Simulation summary

DFT (r2SCAN) gives the recoil ejection of O from the surface of clean Al(110) surface after addition of 4.4 O/nm² (O knocked outward at 0° to the surface normal, no atom higher, 2 O-Al bonds to the substrate, 0.90 nm² supercell at 0 K) (remark: this method missed its lab check on differences between elements' cohesive energies) an energy to remove a neutral O atom to infinity without relaxation of 8.54 eV.